InPO4 [C2221, orthorhombic] by r²SCAN -> electron effective mass along [010] 0.47 mₑ, electron mass parallel to the c-axis 0.52 mₑ, electron effective mass along a 0.54 mₑ
ErCrO4(OH) [P21/c, monoclinic] by r²SCAN -> effective electron mass at 12° to the a direction 8.3 mₑ, electron effective mass along [010] 14 mₑ, electron mass 12° off the ab-plane normal 24 mₑ
Na2Bi5AuO11 [P4/mbm, tetragonal] by r²SCAN -> conduction-band effective mass parallel to the ab plane 0.56 mₑ, electron mass parallel to the c-axis 0.44 mₑ
C7H7ClN4 [P21/c, monoclinic] by r2SCAN+rVV10 -> me* (5° from [10−1]) 4.9 mₑ, me* (13° from [101]) 10 mₑ, electron effective mass along [010] 11 mₑ
Cs2OsCl6 [I4/mmm, tetragonal] by r2SCAN+rVV10 -> conduction-band effective mass parallel to the ab plane 32 mₑ, electron mass parallel to the c-axis 24 mₑ
CoPtCl6 [C2/c, monoclinic] by r2SCAN+U+rVV10 -> electron mass parallel to the c-axis 3.2 mₑ, electron effective mass along a 6.6 mₑ, electron effective mass along [010] 6.8 mₑ
CaCuW2O8 [P-1, triclinic] by r²SCAN -> me* at 9° from b 2.9 mₑ, me* at 17° from the (100) plane normal 9.8 mₑ, electron mass 10° off the ab-plane normal 37 mₑ
GdSBr [P21/c, monoclinic] by r2SCAN+rVV10 -> electron mass parallel to the c-axis 3.2 mₑ, electron effective mass along [010] 7.6 mₑ, electron effective mass perpendicular to the bc plane 31 mₑ